First-principles data

compound & symmetry & system & functional & remark & effective mass of electrons [m_e] & measured \\
\hline
Hg6AsP3Cl4 & P1 & - & r2SCAN+D3(BJ) & - & 0.50 & - \\
GeO & Imm2, no. 44 & - & rVV10 & - & 0.77 & - \\
ScOBr & Pmmn & sheet, 1 layer & LDA & - & 1.01 & - \\
ordered Cs0.5Rb0.5CaH3 & Fm-3m, no. 225 & - & GGA-PBEsol & - & 0.46 & - \\
ordered In0.5Al0.25Ga0.25Se & Pm, no. 6 & - & AM05 & - & 0.24 & - \\
ZnSnGeO5 & C2/c, no. 15 & - & LAK & - & 0.29 & - \\
WMo2S4Te2 & Cm & sheet, 2 layers & HISS+SOC & - & 0.70 & - \\
BiSb5SeTe8 & Cm, no. 8 & - & PBEsol+D3(BJ) & doubtful: the gap is so narrow that the bands may be inverted & 0.12 & - \\
Ba2SiTeS3 & Cc, no. 9 & - & r²SCAN & - & 1.00 & - \\
Mg2HgZn2Te5 & Imm2 & - & SOGGA & - & 0.09 & - \\
Mg5STe2Se2 & Cm & - & r²SCAN & - & 0.23 & - \\
Zr2TiS6 & C2/m, no. 12 & - & r²SCAN & doubtful & 0.76 & - \\
RbSc5Te7Se & Cm, no. 8 & - & SOGGA & doubtful & 0.49 & - \\
InAl3P2Sb2 & R3m & - & r²SCAN & - & 0.14 & - \\
BeCd4Te5 & Imm2 & - & mBEEF & - & 0.12 & - \\
Cd6S2Se3Te & P31m & - & LDA & - & 0.06 & - \\
ε-InSe & - & - & optB88-vdW & - & 0.07 & InSe (phase not stated): electron mass = 0.143 m_e \\
MgZn2WN4 & I-42m, no. 121 & - & LDA & - & 0.57 & - \\
ordered Cs2PdTe0.5Se1.5 & Pm, no. 6 & - & r²SCAN & doubtful & 1.30 & - \\
ordered Li3AcAs1.5P0.5 & Cm, no. 8 & - & r2SCAN+D3(BJ)-ATM & doubtful & 0.33 & - \\
Fr2TaOCl5 & I4mm, no. 107 & - & r²SCAN & - & 1.81 & - \\
Ba2SrS3 & Immm, no. 71 & - & r²SCAN & doubtful & 0.44 & - \\
ordered Mg0.75Hg0.25Te0.25Se0.75 & R3m, no. 160 & - & PBEsol+D3 & - & 0.14 & - \\
HgZn2Te3 & Imm2, no. 44 & - & r²SCAN & - & 0.07 & - \\